Simulation summary

tetragonal Ba₃SiS₅ [I4/mcm] / r²SCAN+D3(BJ) / electron effective mass 1.24 m_e
NaRhSe2 [R3m] / TASK / electron effective mass 0.38 m_e
monoclinic Pb₄SnSeTe₄ [C2/m] / HSE06 (remark: doubtful) / electron effective mass 0.14 m_e
trigonal V₂TiBaO₈ [P-3m1] / MS0 / electron effective mass 1.09 m_e
monoclinic Y₂Si₃N₆ [C2/m] / PBEsol / electron effective mass 0.78 m_e
BaSrY4O8 [F-43m] / LAK / electron effective mass 0.47 m_e
hexagonal TlY₂RbS₄ [P-6m2] / BEEF-vdW (remark: doubtful) / electron effective mass 1.51 m_e
rhombohedral AlGa₂InO₆ [R-3] / PBEsol / electron effective mass 0.26 m_e
tetragonal BaLi₂AsP [I4mm] / r2SCAN / electron effective mass 0.41 m_e
trigonal Mg₆Ca₂SrSb₆ [P-31m] / BLYP / electron effective mass 0.30 m_e
GaAsO4 [I41/amd] / r2SCAN / electron effective mass 0.24 m_e
monoclinic Tl₂MgCaI₆ [Pm] / rVV10 / electron effective mass 0.56 m_e